Calculated properties

Compound & Case & Method & Remark & Result \\
\hline
H-passivated Ge(100)-(2×1), each dimer atom bonded to one H & reaction Ge-H* + Si2Cl6 → Ge-Cl* + SiH(SiCl3)Cl2 (ligand's swap with surface hydrogen; SiCl3 = trichlorosilyl), cell cross-section 1.28 nm² parallel to the surface & transition-state theory on rev-vdW-DF2//r²SCAN+rVV10 & not checked against measurements & log10 of the rate in s⁻¹ per unoccupied site for gas-phase reactant at 1 Torr crossing the barrier at 100 °C -10.3; log10 of the rate in s⁻¹ per unoccupied site for gas-phase reactant at 1 Torr crossing the barrier at 200 °C -8.1; log10 of the rate in s⁻¹ per unoccupied site for gas-phase reactant at 1 Torr crossing the barrier at 300 °C -6.6; log10 of the rate in s⁻¹ per unoccupied site for gas-phase reactant at 1 Torr crossing the barrier at 400 °C -5.5; log k (base 10, s⁻¹) referenced to the adsorbed state, T = 100 °C -2.9; log k (base 10, s⁻¹) referenced to the adsorbed state, T = 200 °C 0.4 \\
a-SiO2 slab carrying 1.4 free OH per nm² of surface & etch step (*O)3Si(OH) + H2O(g) → (*O)2Si(OH)2 + *OH (H2O breaking the Si-O back bond), four-coordinate Si site, Si-O = 1.62/1.63/1.65/1.66 Å in the initial state, 1.66 Å bond dissociates, 1.45 nm² periodic cell & transition-state theory on HSE06-D3(BJ)//r²SCAN+rVV10 & r2SCAN+rVV10 missed its lab check on barriers; one patch of a glass that a learned potential made; one site of one small amorphous model; the surface is metastable, as it has a lower form & log10 of the forward rate per vacant site (s⁻¹) from the gas at a reactant partial pressure of 1 Torr and 250 °C 1.7; log10 of the forward rate per vacant site (s⁻¹) from the gas at a reactant partial pressure of 1 Torr and 600 °C 1.8; decadic logarithm of the barrier-crossing rate constant in s⁻¹ from the adsorbed state at 25 °C 1.2; decadic logarithm of the barrier-crossing rate constant in s⁻¹ from the adsorbed state at 250 °C 5.8; decadic logarithm of the barrier-crossing rate constant in s⁻¹ from the adsorbed state at 600 °C 8.3 \\
Si(111), with one OH on each top Si atom & reaction O-H* + HfCl4 → O-HfCl3* + HCl (first ligand exchange), cell cross-section 1.15 nm² parallel to the surface & transition-state theory on rev-vdW-DF2//r²SCAN+rVV10 & r2SCAN+rVV10 missed its lab check on barriers & log10 of the rate in s⁻¹ per unoccupied site for gas-phase reactant at 1 Torr crossing the barrier at 300 °C 4.2; log10 of the rate in s⁻¹ per unoccupied site for gas-phase reactant at 1 Torr crossing the barrier at 400 °C 3.4; log k (base 10, s⁻¹) referenced to the adsorbed state, T = 100 °C 8.5; log k (base 10, s⁻¹) referenced to the adsorbed state, T = 200 °C 9.3; log k (base 10, s⁻¹) referenced to the adsorbed state, T = 300 °C 9.8; log k (base 10, s⁻¹) referenced to the adsorbed state, T = 400 °C 10.1 \\
β-Si3N4(0001) surface with 6.0 OH groups and 6.0 NH groups per nm² & etch step (*N)2(*NH)Si(OH) + H2O(g) → (*N)(*NH)Si(OH)2 + *NH (H2O breaking the Si-N back bond (to *N), with a neighbouring group of the surface as the proton's relay), computational cell spanning 1.50 nm² in the surface plane & transition-state theory on HSE06-D3(BJ)//r²SCAN+rVV10 with a CCSD(T) cluster correction & r2SCAN+rVV10 missed its lab check on barriers; the saddle may be that of another motion; the surface is metastable, as it has a lower form & log10 of the forward rate per vacant site (s⁻¹) from the gas at a reactant partial pressure of 1 Torr and 25 °C -25.8; log10 of the forward rate per vacant site (s⁻¹) from the gas at a reactant partial pressure of 1 Torr and 250 °C -14.1; log10 of the forward rate per vacant site (s⁻¹) from the gas at a reactant partial pressure of 1 Torr and 600 °C -7.7; decadic logarithm of the barrier-crossing rate constant in s⁻¹ from the adsorbed state at 25 °C -23.4; decadic logarithm of the barrier-crossing rate constant in s⁻¹ from the adsorbed state at 250 °C -8.2; decadic logarithm of the barrier-crossing rate constant in s⁻¹ from the adsorbed state at 600 °C -0.1 \\
OH-terminated anatase TiO2(001) with 4.7 terminal OH groups per nm² & reaction OH* + EtOH → OEt* + H2O (surface group's replacement), cell cross-section 1.28 nm² parallel to the surface & transition-state theory on HSE06-D3(BJ)//r²SCAN+rVV10 & not checked against measurements; the products lie above the transition state & log10 of the rate in s⁻¹ per unoccupied site for gas-phase reactant at 1 Torr crossing the barrier at 100 °C 4.5; log10 of the rate in s⁻¹ per unoccupied site for gas-phase reactant at 1 Torr crossing the barrier at 200 °C 3.7; log10 of the rate in s⁻¹ per unoccupied site for gas-phase reactant at 1 Torr crossing the barrier at 300 °C 3.2; log10 of the rate in s⁻¹ per unoccupied site for gas-phase reactant at 1 Torr crossing the barrier at 400 °C 2.9; log k (base 10, s⁻¹) referenced to the adsorbed state, T = 100 °C 6.2; log k (base 10, s⁻¹) referenced to the adsorbed state, T = 200 °C 7.5 \\